Computed values

When InScO3 (space group Pm-3m) is calculated with r2SCAN (remark: doubtful), the formation energy per atom is -2.0 eV per atom. We ran PBE on ordered SrZr0.5Ti0.5O3 (space group Fm-3m) and found that its cell volume per atom is 13 Å3/atom. We ran SevenNet-0 (machine-learned potential) on A15 V3Pb (uniaxial [111] strain of +1.6%, laterally clamped) and found that its ΔE vs. the undeformed cell is 2.120 meV atom⁻¹ and its uniaxial stress (tension positive) is 2.631 GPa. When YInO3 (yttrium indium oxide) (space group R32) is calculated with PBEsol, the lowest ω_opt(Γ) (< 0 if imaginary) is 135.0 cm-1, the average high-frequency dielectric constant is 4.483, the zero-frequency electronic refractive index (directional average) is 2.117 and the Δn (n_e − n_o) is -0.071.